We ran r2SCAN on Sc$_{4}$PSe$_{3}$ in Cmmm and found that its magnetic moment is 0.0 μB per atom.
When Y$_{3}$Zn$_{8}$ intermetallic in Immm is calculated with r2SCAN, the density is 6.31 g/cm³, the energy above competing phases is 22 meV/atom, the cohesive energy is 2.59 eV/atom and the states at Fermi level is 0.55 per eV per atom.
When the (21$\bar{3}$1) face of Ca$_{2}$Pd$_{3}$Cu intermetallic in R$\bar{3}$m is calculated with r2SCAN+rVV10, the surface energy is 1.4 J/m².
When La$_{4}$Zn$_{3}$O$_{9}$ (lanthanum zinc oxide) in C2/c is calculated with r2SCAN, the formation energy is -2.7 eV per atom.
When Mo$_{6}$Co$_{7}$ intermetallic in R$\bar{3}$m is calculated with PBEsol, the largest atomic moment is 0.98 μB, the magnetisation is 0.13 T, the size of the spin polarisation at Fermi level is 8 % and the lead of parallel spins over the best other order is 5 meV per magnetic atom.
We ran RPBE on the (111) surface of Cu7Ag in Fm-3m (remark: relaxed again to a volume 8% larger than its try's) and found that its adsorption energy of H by RPBE is -0.13 eV, its adsorption energy of OH by RPBE is 0.29 eV and its adsorption energy of H less that of OH by RPBE is -0.42 eV.
We ran r2SCAN+rVV10 on Mn$_{3}$Zn$_{5}$ intermetallic in Cmmm and found that its shear modulus is 45 GPa and its Young's modulus is 117 GPa.
We ran r2SCAN+rVV10 on AgPS in I$\bar{4}$ and found that its density is 4.13 g/cm³, its energy above competing phases is 78 meV/atom and its cohesive energy is 3.37 eV/atom.
When HfTa$_{2}$Se$_{6}$ (hafnium tantalum selenide) in C2/m is calculated with r2SCAN+D4, the bulk modulus is 36 GPa.
When SnSb2Te4 (R-3m) is measured, the density is 6.493 g/cm³ (trigonal, calculated from lattice parameters). When SnSb$_{2}$Te$_{4}$ in R$\bar{3}$m is calculated with r2SCAN+rVV10, the density is 6.32 g/cm³, the energy above competing phases is 0 meV/atom and the cohesive energy is 2.87 eV/atom.
When the (110) surface of Al5Sb3Te3 in Pmm2 is calculated with the study of adsorption in HSE06+D4 (starting from r2SCAN+rVV10's structures), the adsorption energy of O by HSE06+D4 is -2.43 eV, the adsorption energy of S by HSE06+D4 is -2.39 eV and the adsorption energy of O less that of S by HSE06+D4 is -0.038 eV.
When Ba$_{3}$Nb$_{2}$S$_{7}$ (barium niobium sulfide) in I4/mmm is calculated with r2SCAN+rVV10, the density is 4.62 g/cm³, the energy above competing phases is 16 meV/atom, the cohesive energy is 5.35 eV/atom and the states at Fermi level is 0.23 per eV per atom.
When cubic double perovskite barium zinc tungstate is calculated with r2SCAN, the density is 7.67 g/cm³, the energy above competing phases is -17 meV/atom and the cohesive energy is 5.76 eV/atom.
When Fe$_{2}$Ir intermetallic in Cmcm is calculated with r2SCAN, the magnetic moment is 2.3 μB per atom.
When the (01$\bar{1}$1) BaSr$_{2}$MgSi$_{2}$O$_{8}$ surface in P$\bar{3}$m1 (atoms: as cut) is calculated with band alignment in G0W0 (on r2SCAN's bands), the ionisation energy by G0W0 is 3.86 eV and the electron affinity by G0W0 is -4.08 eV.
We ran r2SCAN on AgIn2 in Fm-3m and found that its magnetic moment is 0.0 μB per atom.
We ran r2SCAN on BaZrTeO6 in P312 and found that its shear modulus is 37 GPa and its Young's modulus is 99 GPa.
We ran HSE06 on ZnSO4 in Pnma and found that its computed band gap is 6.2 eV.
We ran r2SCAN on the (001) surface of Pd3Sb in Pmma and found that its surface energy is 1.0 J/m².
When Ti$_{2}$Fe$_{3}$Ge (titanium iron germanide) in P6$_{3}$/mmc is calculated with r2SCAN, the volume is 13 Å³ per atom.
When Po$_{2}$TeSe$_{6}$ in C2/m is calculated with r2SCAN+D4, the magnetic moment is 0.0 μB per atom.
We ran r2SCAN on CsZr2(PO4)3 in R-3c and found that its hole self-trapping energy is 0.876 eV and its depth of the self-trapped hole's level is 2.34 eV.
When Cu$_{2}$GeSe$_{2}$S in Cc is calculated with r2SCAN+rVV10, the formation energy is -0.3 eV per atom.
We ran r2SCAN on Fe3Pd8 in I4/mmm and found that its volume is 14 Å³ per atom.
When a neutral nickel-site vacancy in Zr$_{3}$Ni$_{3}$Sb$_{4}$ (zirconium nickel antimonide) in I$\bar{4}$3d (under nickel-rich conditions) is calculated with r2SCAN, the formation energy is 1.2 eV.
When MgSiSb$_{2}$ in I$\bar{4}$2d is calculated with r2SCAN+rVV10, the formation energy is -0.1 eV per atom.
We ran r2SCAN on Hf$_{2}$Ta$_{3}$Si$_{4}$ (hafnium tantalum silicide) in P2$_{1}$/c and found that its volume is 16 Å³ per atom.
We ran r2SCAN on the (001) WGeAs surface in C2/m and found that its surface energy is 1.6 J/m².
We ran the study of a defect (r2SCAN, against HSE06's band edges) on Co on Al's site in Al2HfO5 in Cmcm and found that its defect's formation energy in mid-gap, under the growth that favours it is -0.04 eV.
We ran a search for surface states (r2SCAN+rVV10) on Sc$_{3}$InS$_{6}$ (scandium indium sulfide) in R3 (remark: a learned potential puts a cut that couldn't be used 0.38 J/m² lower) and found that its computed reach of empty surface states into the gap is 0.00 eV, its computed reach of filled surface states into the gap is 0.31 eV and its computed part of the gap that surface states fill is 0.31 eV.
When Mo3Zn3N in Fd-3m is calculated with PBEsol, the density is 9.42 g/cm³, the energy above competing phases is -44 meV/atom and the states at Fermi level is 0.62 per eV per atom.
We ran the study of a defect (r2SCAN, against HSE06's band edges, with one trapped carrier's self-interaction removed) on Sb on Te's site in BaTe2O6 in Cmcm and found that its defect's formation energy in mid-gap, under the growth that favours it is 0.36 eV and its defect's formation energy in mid-gap on its cheapest site, under the growth that favours it is 0.36 eV.